Simulation summary

When InZn₂MgCa (#119) is calculated with LDA (remark: doubtful: it relaxed to a cell whose proportions differ from the given one's by over 8%), the lowest optical phonon frequency at Γ (imaginary shown as negative) is 97.84 1/cm.
When TaHfN (#156) (constrained to the HfZrN lattice) is calculated with PET-OMat-S (machine-learned potential), the lowest optical phonon frequency at Γ (imaginary shown as negative) is 76.71 1/cm.
We ran PBEsol on NbZrHfN₂ (#160) and found that its lowest optical phonon frequency at Γ (imaginary shown as negative) is 103.6 1/cm, its 300 K lattice-scattering resistivity in the basal plane is 35.63 uOhm cm, its ρc (phonon-limited, 300 K) is 13.71 uOhm cm, its e-ph coupling constant is 0.494 and its electronic mean free path at room temperature is 5.800 nm.
When Zr₃Lu (#25) is calculated with MACE-MPA-0 (machine-learned potential), the lowest optical phonon frequency at Γ (imaginary shown as negative) is 64.52 1/cm.
We ran PBEsol on Ni₂CoMgC (#123) and found that its lowest optical phonon frequency at Γ (imaginary shown as negative) is 134.9 1/cm.
We ran r²SCAN on BaPdCdGa (R3m) (on the lattice of BaPdInGa) and found that its lowest optical phonon frequency at Γ (imaginary shown as negative) is 58.94 1/cm.
When Sn₂Pb₂SeTe₃ (#160) is calculated with MACE-MPA-0 (machine-learned potential), the lowest optical phonon frequency at Γ (imaginary shown as negative) is 28.96 1/cm.
When GaPt₂Y₃ (#123) is calculated with PBEsol, the lowest optical phonon frequency at Γ (imaginary shown as negative) is 48.94 1/cm.
We ran SevenNet-0+D3(BJ) (machine-learned potential) on AlRhI₆ (#5) and found that its lowest optical phonon frequency at Γ (imaginary shown as negative) is 40.30 1/cm.
When BeZn3Te4 (I-42m) is calculated with PBEsol, the lowest optical phonon frequency at Γ (imaginary shown as negative) is 59.48 1/cm, the ⟨ε∞⟩ is 8.631, the directionally averaged long-wavelength refractive index is 2.938 and the birefringence (ne − no) is -0.014.
When RhReZr₂ (#123) is calculated with PBEsol, the lowest optical phonon frequency at Γ (imaginary shown as negative) is 120.2 1/cm.
When 2H-TaSe₂ (#194) (uniaxial strain ε = -1.6% along [11̄00]) is calculated with r²SCAN+D3(BJ), the lowest optical phonon frequency at Γ (imaginary shown as negative) is 17.15 1/cm.
We ran EAM (force field) on AlNiFeTi (#216) (+3% (001) biaxial strain) and found that its lowest optical phonon frequency at Γ (imaginary shown as negative) is 173.1 1/cm.
When GaTaTiC (#164) (+3% (0001) biaxial strain) is calculated with r²SCAN, the lowest optical phonon frequency at Γ (imaginary shown as negative) is 77.49 1/cm.
We ran SevenNet-0 (machine-learned potential) on Hf₃C₂N (#164) and found that its lowest optical phonon frequency at Γ (imaginary shown as negative) is 85.51 1/cm.
We ran PET-MAD-S 1.6 (machine-learned potential) on ZnW₂O₄ (#227) (-1.5% (111) biaxial strain) and found that its lowest optical phonon frequency at Γ (imaginary shown as negative) is -493.9 1/cm.
When RuNb₂ (#164) (constrained to the Hf₂Ru lattice) is calculated with MACE-MPA-0 (machine-learned potential), the lowest optical phonon frequency at Γ (imaginary shown as negative) is 110.5 1/cm.
We ran PBEsol on ZrZn5Ga (P4/mmm) and found that its lowest optical phonon frequency at Γ (imaginary shown as negative) is 60.01 1/cm.
When Sn₄Ge₇Si (#156) (-2% (0001) biaxial strain) is calculated with PBEsol, the lowest optical phonon frequency at Γ (imaginary shown as negative) is 24.50 1/cm.
We ran PET-OMAD-S (machine-learned potential) on Pt₃Si₂ (#164) and found that its lowest optical phonon frequency at Γ (imaginary shown as negative) is 57.60 1/cm.
We ran HSE06 on ottemannite (Sn₂S₃) (uniaxial strain ε = +1.5% along [010]) and found that its lowest optical phonon frequency at Γ (imaginary shown as negative) is 23.17 1/cm.
When SnVTi₂ (#40) is calculated with PBEsol, the lowest optical phonon frequency at Γ (imaginary shown as negative) is 75.10 1/cm.
When InAg₃Zr₄ (#123) is calculated with PBEsol, the lowest optical phonon frequency at Γ (imaginary shown as negative) is 91.55 1/cm, the 300 K lattice-scattering resistivity in the basal plane is 21.43 uOhm cm, the ρc (phonon-limited, 300 K) is 40.03 uOhm cm, the e-ph coupling constant is 0.593 and the electronic mean free path at room temperature is 4.159 nm.
When MoNaLiO₄ (#82) is calculated with LDA, the lowest optical phonon frequency at Γ (imaginary shown as negative) is 118.3 1/cm.
We ran Stillinger-Weber (force field) on HgZn3SeTe3 (Amm2) and found that its lowest optical phonon frequency at Γ (imaginary shown as negative) is 54.43 1/cm.
When ordered In₀.₇₅Ga₀.₂₅P (#156) is calculated with MACE-MPA-0 (machine-learned potential), the lowest optical phonon frequency at Γ (imaginary shown as negative) is 47.46 1/cm.
When ordered Ga₀.₂Al₀.₈N (#87) is calculated with SevenNet-l3i5 (machine-learned potential), the lowest optical phonon frequency at Γ (imaginary shown as negative) is 187.8 1/cm.
When PtRu (#123) (shear strain of +4.5% between the [100] and [001] directions) is calculated with vdW-DF-cx, the lowest optical phonon frequency at Γ (imaginary shown as negative) is 141.9 1/cm.
When AlIn₃AsSb₃ (#6) is calculated with SOGGA, the lowest optical phonon frequency at Γ (imaginary shown as negative) is 25.52 1/cm.
We ran PBEsol on Sr₂BN₂Cl (#166) and found that its lowest optical phonon frequency at Γ (imaginary shown as negative) is 53.76 1/cm, its ⟨ε∞⟩ is 3.494, its directionally averaged long-wavelength refractive index is 1.869 and its birefringence (ne − no) is 0.069.
We ran PBEsol on Rh₂LaSi₂N (#139) (+3% (100) biaxial strain) and found that its lowest optical phonon frequency at Γ (imaginary shown as negative) is 95.13 1/cm.
When MoSrO₄ (#166) (constrained to the SrUO₄ lattice) is calculated with N12, the lowest optical phonon frequency at Γ (imaginary shown as negative) is -377.8 1/cm.